[r2SCAN+rVV10] amorphous SiO2 surface with an OH density of 4.1 nm⁻², reaction O-H* + Ru(PhEt)(Et-chd) → O-Ru(PhEt)(Et-chd·H)* (Ru(PhEt)(Et-chd) = (1-ethyl-1,4-cyclohexadiene)(ethylbenzene)ruthenium) at a full inhibitor layer of (dimethylamino)trimethylsilane (bound by SiMe3(NMe2) + H* → SiC3H9* + C2H7N; 2.8 per nm²), supercell area of 1.45 nm² (remark: not checked against measurements; a higher saddle may lie on the way; a spectator ligand has slipped on or left its metal; an unconfirmed saddle; one patch of a glass that a learned potential made; the slab has a lower form): ΔE_TS (vs. separated reactants) = 2.97 eV, ΔE‡ shift of the TS level by the inhibitor (inhibited − uninhibited, best site on each) = 3.77 eV